Computed values

Within r²SCAN+rVV10, BaBe2N2 (space group Pmc21) is found to have a density of 4.37 g/cm³, an energy above competing phases of 285 meV/atom and a cohesive energy of 4.83 eV/atom.
Within r²SCAN, SrGe(BO3)2 (space group R-3) is found to have a density of 4.26 g/cm³, an energy above competing phases of 14 meV/atom and a cohesive energy of 6.10 eV/atom.
Within GGA-PBEsol, SrMnSiTe4 (space group I-4) is found to have a density of 5.09 g/cm³.
Within r²SCAN+D4, Sb2O3 (space group Pccn) is found to have a density of 5.86 g/cm³ and an energy above competing phases of -39 meV/atom. Measurements on Sb2O3 (Pccn) find a density of 5.7 g/cm³ (valentinite).
Ca3CuO2F4 (space group P4/mmm) was studied in r²SCAN, where its density equals 3.82 g/cm³, its energy above competing phases equals 5 meV/atom and its cohesive energy equals 5.28 eV/atom.
orpiment (As2S3) was studied in r²SCAN+rVV10, where its density equals 3.46 g/cm³ and its cohesive energy equals 3.24 eV/atom. Measurements on it find a density of 3.49 g/cm³ (orpiment, from X-ray cell). Measurements on As2S3 (phase not stated) find a cohesive energy of 3.32 eV per atom (heats of formation).
Ba2Si (space group P63/mmc) was studied in GGA-PBE, where its density equals 4.57 g/cm³, its energy above competing phases equals 83 meV/atom, its cohesive energy equals 3.03 eV/atom and its states at Fermi level equals 0.18 per eV per atom.
cubic K3Sb (space group Fm-3m) was studied in r²SCAN, where its density equals 2.63 g/cm³, its energy above competing phases equals 15 meV/atom and its cohesive energy equals 1.82 eV/atom. When K3Sb (Fm-3m) is measured, the density is 2.59 g/cm³ (cubic, X-ray density).
LiFeF4 (space group P-1) was studied in r²SCAN, where its density equals 3.47 g/cm³, its energy above competing phases equals 34 meV/atom and its cohesive energy equals 4.40 eV/atom.
Within r²SCAN, NaRuO2 (space group C2/m) is found to have a density of 6.04 g/cm³, a cohesive energy of 4.57 eV/atom and a states at Fermi level of 0.11 per eV per atom.
Within r²SCAN+U, Co4F13 (space group Immm) is found to have a density of 3.92 g/cm³ and an energy above competing phases of 80 meV/atom.
Cs3CuO3 (space group P63/m) was studied in r²SCAN, where its density equals 4.59 g/cm³, its energy above competing phases equals 19 meV/atom and its cohesive energy equals 3.21 eV/atom.
Within r²SCAN, Mn2Co2GeSi (space group Pmc21) is found to have a density of 7.28 g/cm³, an energy above competing phases of 37 meV/atom, a cohesive energy of 4.42 eV/atom and a states at Fermi level of 0.15 per eV per atom.
Cs2Co2O5 (space group R32) was studied in r²SCAN+U, where its density equals 3.85 g/cm³.
Li2SrTe2 (space group P-3m1) was studied in GGA-PBE, where its density equals 4.08 g/cm³ and its cohesive energy equals 3.26 eV/atom.
Li2AgBiO4 (space group P2/m) was studied in r²SCAN, where its density equals 5.66 g/cm³ and its cohesive energy equals 3.71 eV/atom.
Within r²SCAN, BaSrZrSnO6 (space group F-43m) is found to have a density of 6.24 g/cm³, an energy above competing phases of 20 meV/atom and a cohesive energy of 6.02 eV/atom.
TbLuCF2 (space group P3m1) was studied in r²SCAN, where its density equals 8.90 g/cm³ and its energy above competing phases equals 5 meV/atom.
chalcopyrite ZnSnP2 was studied in r²SCAN+rVV10, where its density equals 4.57 g/cm³, its energy above competing phases equals -32 meV/atom and its cohesive energy equals 3.33 eV/atom. Measurements on it find a density of 4.53 g/cm³ (chalcopyrite, from lattice constants).
LiVO2F2 (space group P21/c) was studied in r²SCAN+U, where its density equals 3.44 g/cm³ and its energy above competing phases equals -4 meV/atom.
Within r²SCAN, Ba2AlSi3 (space group P6/mmm) is found to have a density of 4.07 g/cm³, an energy above competing phases of 14 meV/atom, a cohesive energy of 4.06 eV/atom and a states at Fermi level of 0.44 per eV per atom.
CsMoCl4 (space group Amm2) was studied in r²SCAN+U, where its density equals 3.14 g/cm³ and its energy above competing phases equals 121 meV/atom.
Within r²SCAN, Mn6ZnGaC2 (space group Fm-3m) is found to have a density of 6.52 g/cm³, a cohesive energy of 4.04 eV/atom and a states at Fermi level of 0.35 per eV per atom.
K2HgSn (space group Cmcm) was studied in r²SCAN, where its density equals 4.39 g/cm³, its energy above competing phases equals -11 meV/atom and its cohesive energy equals 1.69 eV/atom.